melt-quenched amorphous InGaZnO4 (quench rate 270 K/ps), Ga atom (bonded to 5 O; 3.80 Å from the defect) at an O vacancy with one H 4.0 Å away (charge +1; as H on metal; the missing O was bonded to 1 In and 2 Zn; the metals nearest to the vacant site are Zn at 1.8 Å, In at 2.2 Å, Zn at 2.3 Å, In at 2.8 Å and Ga at 3.1 Å) by r2SCAN (remark: such values missed their lab check; a learned potential made the glass; includes a lasting rearrangement of the glass) → ⁷¹Ga quadrupolar coupling constant C_Q 13.7 MHz, quadrupolar asymmetry 0.74
a-InGaZnO (In:Ga:Zn = 1:3:2), Ga atom (bonded to 4 O; 1.93 Å from the defect) at an O vacancy (charge +2; the missing O was bonded to 2 Ga and 1 Zn; nearest metals Ga at 1.9 Å, Zn at 2.1 Å, Ga at 2.6 Å, Ga at 3.2 Å and Zn at 3.3 Å) by LAK on r2SCAN geometries (remark: such values missed their lab check; a learned potential made the glass) → ⁷¹Ga quadrupolar coupling constant C_Q 31.5 MHz
amorphous ternary oxide containing indium and gallium in a mole ratio of 1 to 5, Ga atom (bonded to 4 O; 3.67 Å from the defect) at interstitial H (charge -1; as H on metal; nearest metals Ga at 1.5 Å, Ga at 2.6 Å, Ga at 2.7 Å, In at 2.8 Å and Ga at 3.1 Å) by r2SCAN (remark: such values missed their lab check; a learned potential made the glass; usually not the lowest form at this charge; includes a lasting rearrangement of the glass) → ⁷¹Ga quadrupolar coupling constant C_Q 22.7 MHz, quadrupolar asymmetry 0.55
amorphous ternary oxide containing indium and gallium in a mole ratio of 1 to 1, Ga atom (bonded to 5 O; to 4 O without the defect; 3.20 Å from the defect) at an O vacancy (charge +2; the missing O was bonded to 1 In and 2 Ga; nearest metals Ga at 1.8 Å, In at 1.9 Å, Ga at 2.9 Å, Ga at 3.2 Å and In at 3.7 Å) by r2SCAN (remark: such values missed their lab check; a learned potential made the glass) → ⁷¹Ga quadrupolar coupling constant C_Q 14.8 MHz, quadrupolar asymmetry 0.31
amorphous ternary oxide containing gallium and zinc in a mole ratio of 5 to 1, Ga atom (bonded to 6 O; to 5 O without the defect; 2.47 Å from the defect) at interstitial H (charge -1; as a hydroxyl; nearest metals Ga at 2.4 Å, Ga at 2.5 Å, Ga at 2.8 Å, Ga at 3.0 Å and Ga at 3.2 Å) by r2SCAN (remark: such values missed their lab check; a learned potential made the glass; metals trap two of the electrons; includes a lasting rearrangement of the glass; the sign means little, as η is near 1) → ⁷¹Ga quadrupolar coupling constant C_Q -10.9 MHz, quadrupolar asymmetry 0.91
a-InGaZnO (In:Ga:Zn = 1:1:2), Ga atom (bonded to 4 O; 3.65 Å from the defect) at an O vacancy holding one H (charge -1; as H on metal; the missing O was bonded to 1 In, 1 Ga and 2 Zn; nearest metals In at 1.6 Å, Ga at 1.6 Å, Zn at 2.5 Å, Ga at 2.9 Å and Zn at 2.9 Å) by LAK on r2SCAN geometries (remark: such values missed their lab check; a learned potential made the glass; metals trap two of the electrons, and in HSE06 such forms are almost never as stable as charge +1) → ⁷¹Ga quadrupolar coupling constant C_Q -16.1 MHz
amorphous In-Ga oxide (In:Ga = 1:2), Ga atom (bonded to 5 O; 2.76 Å from the defect) at an O vacancy with one H 2.7 Å away (charge -1; as H on metal; the missing O was bonded to 1 In and 2 Ga; the metals nearest to the vacant site are Ga at 0.8 Å, In at 2.3 Å, Ga at 2.8 Å, Ga at 3.2 Å and Ga at 3.5 Å) by LAK on r2SCAN geometries (remark: such values missed their lab check; a learned potential made the glass; metals trap two of the electrons, and in HSE06 such forms are almost never as stable as charge +1) → ⁷¹Ga quadrupolar coupling constant C_Q -24.1 MHz
a-InGaZnO (In:Ga:Zn = 2:3:1), Ga atom (neighbours O at 1.80, 1.88 and 1.92 Å; H at 1.63 Å; nearest metal In at 2.97 Å; 1.63 Å from the defect) at interstitial H (charge -1; as H on metal; nearest metals Ga at 1.6 Å, In at 2.0 Å, Zn at 3.0 Å, Ga at 3.1 Å and In at 3.5 Å) by r2SCAN (remark: such values missed their lab check; a learned potential made the glass; usually not the lowest form at this charge; includes a lasting rearrangement of the glass) → ⁷¹Ga quadrupolar coupling constant C_Q 24.0 MHz, quadrupolar asymmetry 0.74
amorphous In-Ga-Zn oxide (In:Ga:Zn = 1:4:1), Ga atom (bonded to 6 O; 3.98 Å from the defect) at an O vacancy (charge +2; the missing O was bonded to 3 Ga; nearest metals Ga at 2.4 Å, Ga at 2.8 Å, Ga at 2.9 Å, Ga at 3.2 Å and Ga at 3.3 Å) by LAK on r2SCAN geometries (remark: such values missed their lab check; a learned potential made the glass; includes a lasting rearrangement of the glass) → ⁷¹Ga quadrupolar coupling constant C_Q -21.9 MHz
amorphous ternary oxide containing gallium and zinc in a mole ratio of 2 to 1, Ga atom (neighbours O at 1.90, 1.92, 1.93, 1.97 and 2.00 Å; nearest metal Zn at 2.96 Å; 3.78 Å from the defect) at an O vacancy (charge +2; the missing O was bonded to 2 Ga and 1 Zn; nearest metals Zn at 1.7 Å, Ga at 2.2 Å, Ga at 2.6 Å, Ga at 3.1 Å and Zn at 3.1 Å) by LAK on r2SCAN geometries (remark: such values missed their lab check; a learned potential made the glass; includes a lasting rearrangement of the glass) → ⁷¹Ga quadrupolar coupling constant C_Q 17.3 MHz, quadrupolar asymmetry 0.81
am-Ga2O3, Ga atom (bonded to 4 O; 3.34 Å from the defect) at an O vacancy holding one H (charge +1; as H on metal; the missing O was bonded to 3 Ga; nearest metals Ga at 1.7 Å, Ga at 2.1 Å, Ga at 2.3 Å, Ga at 3.3 Å and Ga at 3.3 Å) by LAK on r2SCAN geometries (remark: such values missed their lab check; a learned potential made the glass; the sign means little, as η is near 1) → ⁷¹Ga quadrupolar coupling constant C_Q 18.0 MHz
amorphous ternary oxide containing gallium and zinc in a mole ratio of 1 to 1, Ga atom (bonded to 4 O; 1.97 Å from the defect) at an O vacancy (charge +2; the missing O was bonded to 2 Ga and 1 Zn; nearest metals Ga at 2.0 Å, Ga at 2.1 Å, Zn at 2.5 Å, Ga at 3.3 Å and Ga at 3.4 Å) by r2SCAN (remark: such values missed their lab check; a learned potential made the glass) → ⁷¹Ga quadrupolar coupling constant C_Q 38.3 MHz, quadrupolar asymmetry 0.50
amorphous ternary oxide containing indium and gallium in a mole ratio of 3 to 1, Ga atom (bonded to 5 O; to 6 O without the defect; 2.16 Å from the defect) at an O vacancy holding two H (charge 0; as two H on metals; the missing O was bonded to 3 In and 1 Ga; nearest metals In at 2.1 Å, Ga at 2.2 Å, In at 2.3 Å, In at 2.4 Å and In at 3.3 Å) by HSE06 on r2SCAN geometries (remark: such values missed their lab check; a learned potential made the glass) → ⁷¹Ga quadrupolar coupling constant C_Q -17.1 MHz
a-InGaZnO (In:Ga:Zn = 2:1:3), Ga atom (bonded to 4 O; 2.93 Å from the defect) at an O vacancy holding one H (charge +1; as H on metal; the missing O was bonded to 1 Ga and 3 Zn; nearest metals Zn at 1.8 Å, Zn at 2.0 Å, Zn at 2.3 Å, Ga at 2.9 Å and Zn at 3.4 Å) by HSE06 on r2SCAN geometries (remark: such values missed their lab check; a learned potential made the glass; the sign means little, as η is near 1) → ⁷¹Ga quadrupolar coupling constant C_Q -16.5 MHz
amorphous ternary oxide containing indium and gallium in a mole ratio of 2 to 1, Ga atom (bonded to 4 O; 3.19 Å from the defect) at interstitial H (charge -1; as a hydroxyl; nearest metals Ga at 2.4 Å, In at 2.7 Å, In at 2.8 Å, Ga at 2.8 Å and In at 3.0 Å) by HSE06 on r2SCAN geometries (remark: such values missed their lab check; a learned potential made the glass; it may ionize in a larger cell; metals trap two of the electrons, and in HSE06 such forms are almost never as stable as charge +1) → ⁷¹Ga quadrupolar coupling constant C_Q -22.3 MHz